We ran r²SCAN on an O atom (bonded to 1 Ga and 3 Zn; 2.86 Å from the defect) at an O vacancy holding two H (charge +2; as one H on metal and a hydroxyl; the missing O was bonded to 1 Ga and 3 Zn; nearest metals Ga at 1.7 Å, Zn at 2.1 Å, Zn at 2.3 Å, Zn at 2.9 Å and Ga at 3.4 Å) in amorphous Ga-Zn oxide (Ga:Zn = 1:2) (remark: such values missed their lab check; a learned potential made the glass) and found that its NQCC C_Q for ¹⁷O is 3.34 MHz and its quadrupolar asymmetry is 0.84. When a Si dangling bond back-bonded to three O atoms near the interface of SiO₂ on Si₀.₅Ge₀.₅(001) strained to Si (3.6 Å into the amorphous SiO2 from interface 2, total charge 0, reaction: Si-H + HF → Si-F + H2) is calculated with r²SCAN (remark: one path at one site in one model; the reactants have a lower arrangement; not checked against measurements), the Ea (forward) is 1.16 eV and the reaction energy (negative = exothermic) is -1.48 eV.